compound & system & theory & remark & result \\
\hline
SiO₂(101) (α-cristobalite, 4.9 single silanols/nm²) & band of the Hf-O stretch of O bonded to C and Hf (mixed with the rock of CH3 bonded to C; skeletal bend at CH bonded to two C and O; 2 modes per cell) at the reacting site after the step O-H* + Hf(OiPr)4 → O-Hf(OiPr)3* + iPrOH, 1.6 nm² cell & r²SCAN+rVV10 & such values missed their lab check in r2SCAN+rVV10; the product may have lower forms & harmonic wavenumber of the band's lowest mode 558 cm-1; harmonic wavenumber of the band's highest mode 588 cm-1 \\
(101̄0) face of beta-Si₃N₄ carrying 4.5 NH₂ sites and 4.5 NH sites per nm² & band of the antisymmetric deformation of CH3 bonded to Si (6 modes per cell) at the reacting site after the step N-H* + SiMe3(NMe2) → N-SiMe3* + HNMe2, 1.3 nm² cell & r²SCAN+rVV10 & such values missed their lab check in r2SCAN+rVV10; the product may have lower forms & harmonic wavenumber of the band's lowest mode 1432 cm-1; harmonic wavenumber of the band's highest mode 1466 cm-1; harmonic wavenumber (as seen by a field normal to the surface) 1460 cm-1; harmonic wavenumber (as seen by a field parallel to the surface) 1454 cm-1 \\
Si(111), with one OH on each top Si atom & band of the bend of OH bonded to Si (5 modes per cell) at the reacting site before the step O-H* + SiMe3(NMe2) → O-SiMe3* + HNMe2, 1.2 nm² cell & r²SCAN+rVV10 & an idealized termination & harmonic wavenumber of the band's lowest mode 908 cm-1; harmonic wavenumber of the band's highest mode 931 cm-1 \\